Calculated properties

compound  space group  method  closest contact distance among atoms other than hydrogen [angstrom]
monoclinic ordered Sn$_{0.5}$Ge$_{0.25}$Si$_{0.25}$  C2/m  DFT-PBE  2.455
monoclinic Si  C2/m  DFT-PBE  2.326